[DFT (r2SCAN)] YbSb2O4Cl (P4/mmm, no. 123): electrons per atom (filled shells, Sb 5p) = 1.5, band centre from the valence band top (filled shells, Sb 5p) = -4.26 eV, electrons per atom (filled shells, O 2p) = 5.0, band centre from the valence band top (filled shells, O 2p) = -3.72 eV, electrons per atom (filled shells, Cl 3p) = 5.6, band centre from the valence band top (filled shells, Cl 3p) = -2.26 eV
[DFT (r2SCAN)] YPTe (Pnma, no. 62): electrons per atom (filled shells, Y 4d) = 2.0, band centre from the valence band top (filled shells, Y 4d) = -2.97 eV, electrons per atom (filled shells, P 3p) = 3.5, band centre from the valence band top (filled shells, P 3p) = -3.77 eV, electrons per atom (filled shells, Te 5s) = 1.7, band centre from the valence band top (filled shells, Te 5s) = -10.76 eV
[DFT (r2SCAN)] La2Pt5Ge (Cm, no. 8): electrons per atom (filled shells, La 5d) = 2.0, band centre from the Fermi level (filled shells, La 5d) = -3.44 eV, electrons per atom (filled shells, La 4f) = 0.2, band centre from the Fermi level (filled shells, La 4f) = -2.74 eV, electrons per atom (filled shells, Pt 5d) = 9.0, band centre from the Fermi level (filled shells, Pt 5d) = -3.47 eV
[r2SCAN+rVV10] Cd2PdCl6 (C2/c): electrons per atom (filled shells, Cd 4d) = 10, band centre from the valence band top (filled shells, Cd 4d) = -7.32 eV, electrons per atom (filled shells, Pd 4d) = 8.8, band centre from the valence band top (filled shells, Pd 4d) = -1.50 eV, electrons per atom (filled shells, Cl 3p) = 5.5, band centre from the valence band top (filled shells, Cl 3p) = -2.37 eV
[DFT (r2SCAN)] Ca2ScGaO (P4/mmm, no. 123): electrons per atom (filled shells, Sc 3d) = 1.7, band centre from the Fermi level (filled shells, Sc 3d) = -1.98 eV, electrons per atom (filled shells, Ga 4s) = 1.5, band centre from the Fermi level (filled shells, Ga 4s) = -5.86 eV, electrons per atom (filled shells, Ga 4p) = 3.5, band centre from the Fermi level (filled shells, Ga 4p) = -1.27 eV
[DFT (r2SCAN)] Hf2ZrNi2Rh2As4 (Pm, no. 6): electrons per atom (filled shells, Rh 4d) = 8.3, band centre from the Fermi level (filled shells, Rh 4d) = -2.78 eV, electrons per atom (filled shells, As 4s) = 1.5, band centre from the Fermi level (filled shells, As 4s) = -12.08 eV, electrons per atom (filled shells, As 4p) = 3.7, band centre from the Fermi level (filled shells, As 4p) = -4.28 eV
[r2SCAN+U] CaMoSbO6 (C2/c, no. 15): electrons per atom (filled shells, Mo 4d) = 3.4, band centre from the valence band top (filled shells, Mo 4d) = -4.56 eV, electrons per atom (filled shells, Sb 5s) = 0.7, band centre from the valence band top (filled shells, Sb 5s) = -8.59 eV, electrons per atom (filled shells, Sb 5p) = 1.0, band centre from the valence band top (filled shells, Sb 5p) = -5.64 eV
[DFT (r2SCAN)] Au9ZnIn2 (P-1, no. 2): electrons per atom (filled shells, Au 5d) = 9.7, band centre from the Fermi level (filled shells, Au 5d) = -4.58 eV, electrons per atom (filled shells, Zn 3d) = 10, band centre from the Fermi level (filled shells, Zn 3d) = -7.70 eV, electrons per atom (filled shells, In 5s) = 1.4, band centre from the Fermi level (filled shells, In 5s) = -5.85 eV